Calculated properties

dicobalt hexacarbonyl tert-butylacetylene adsorbed on bare Cu(111), molecular adsorption, coverage 0.67 nm⁻² / vdW-DF2 (remark: the same calculation in r2SCAN+rVV10 missed its lab check; partly dissociated, with a bond stretched by over 18%) / binding energy to the surface (negative if bound): 0.40 eV
S* on clean α-Al₂O₃(0001), coverage of 0.73 × 10¹⁴ cm⁻² / RPBE-D3//r2SCAN+rVV10 (remark: not checked against measurements) / binding energy to the surface (negative if bound): -1.88 eV